With optB88-vdW, we obtain for AuCu<sub>2</sub>Sn<sub>4</sub> in R-3m a DOS near E<sub>F</sub> (about ±0.2 eV) of 0.406 states/eV per atom.

Calculations on CaPtGa in P-6m2 with DFT (r2SCAN) yield a DOS near E<sub>F</sub> (about ±0.2 eV) of 0.545 states/eV per atom and an average v<sub>F</sub> of 6.624 10⁵ m/s.

With HSE12, we obtain for a nanosheet of Ti<sub>3</sub>VTe<sub>8</sub> in R-3m (1 monolayer) a DOS near E<sub>F</sub> (about ±0.2 eV) of 0.146 states/eV per atom, a spin polarisation of the electronic states near the Fermi level of 17.12 % and a largest on-site spin moment of 2.019 Bohr magnetons.

With DFT (LDA), we obtain for the (110) YScAgCu surface in P4mm (film thickness 11.9 Å) a DOS near E<sub>F</sub> (about ±0.2 eV) of 0.842 states/eV per atom.

With hybrid DFT (HSE06), we obtain for the (101) surface of Nb2Rh in I4/mcm (8.0 Å film) a DOS near E<sub>F</sub> (about ±0.2 eV) of 0.850 states/eV per atom.

Calculations on the (111) surface of Pd6Zn2B in Fm-3m (9.1 Å film) with BEEF-vdW (remark: doubtful) yield a DOS near E<sub>F</sub> (about ±0.2 eV) of 0.249 states/eV per atom.

With BEEF-vdW, we obtain for the (010) Sc<sub>3</sub>Ru<sub>2</sub>Co surface in Cmmm (film thickness 19.9 Å) a DOS near E<sub>F</sub> (about ±0.2 eV) of 0.741 states/eV per atom.

Calculations on the (100) Sn<sub>2</sub>HgBi<sub>2</sub> surface in P4/mbm (film thickness 12.9 Å) with DFT-PBEsol yield a DOS near E<sub>F</sub> (about ±0.2 eV) of 0.357 states/eV per atom.

Calculations on a film with its surfaces parallel to the (0001) planes of NbCo<sub>3</sub> (thickness ≈ 14 Å, Rh substituted for the outermost Co) with HSEsol yield a DOS near E<sub>F</sub> (about ±0.2 eV) of 0.542 states/eV per atom.

With DFT (r2SCAN), we obtain for Ir<sub>2</sub>Co in I4/mmm a DOS near E<sub>F</sub> (about ±0.2 eV) of 1.083 states/eV per atom, an average v<sub>F</sub> of 4.159 10⁵ m/s, a spin polarisation of the electronic states near the Fermi level of -3.95 % and a largest on-site spin moment of 1.821 Bohr magnetons.

Calculations on Hf<sub>5</sub>Ru<sub>4</sub>Zn in P4/mmm with DFT (r2SCAN) yield a DOS near E<sub>F</sub> (about ±0.2 eV) of 0.169 states/eV per atom.

Calculations on ScMnGe in P4/nmm with DFT-PBEsol yield a DOS near E<sub>F</sub> (about ±0.2 eV) of 0.673 states/eV per atom, a spin polarisation of the electronic states near the Fermi level of -17.98 % and a largest on-site spin moment of 2.129 Bohr magnetons.